According to ωB97M-V//PBE0-D3(BJ), the gas-phase reaction PdMe2(cod) → PdMe(cod) + Me (cod: 1,5-cyclooctadiene) (remark: not checked against measurements) has a bond dissociation energy at 298 K (as an enthalpy) of 235.1 kJ mol⁻¹, a Gibbs energy change on reaction at 298 K and 1 bar of 182 kJ mol⁻¹, a Gibbs energy change on reaction at 500 K and 1 bar of 145 kJ mol⁻¹ and a Gibbs energy change on reaction at 700 K and 1 bar of 110 kJ mol⁻¹.
According to r²SCAN-D4//PBE0-D3(BJ), the gas-phase reaction TiH(OMe)3 → Ti(OMe)3 + H (remark: not checked against measurements) has a bond dissociation energy at 298 K (as an enthalpy) of 261.3 kJ mol⁻¹.
According to PBE0-D3(BJ), the gas-phase reaction ScFCl2 → ScCl2 + F (remark: not checked against measurements) has a bond dissociation energy at 298 K (as an enthalpy) of 635.2 kJ mol⁻¹ and an entropy change of the reaction at 298 K and 1 bar of 130 J/(mol K).
According to ωB97M-V//PBE0-D3(BJ), the gas-phase reaction GaMe2(NHtBu) → GaMe2 + NHtBu (remark: not checked against measurements) has a bond dissociation energy at 298 K (as an enthalpy) of 360.7 kJ mol⁻¹, a Gibbs energy change on reaction at 298 K and 1 bar of 303 kJ mol⁻¹, a Gibbs energy change on reaction at 500 K and 1 bar of 263 kJ mol⁻¹ and a Gibbs energy change on reaction at 700 K and 1 bar of 223 kJ mol⁻¹.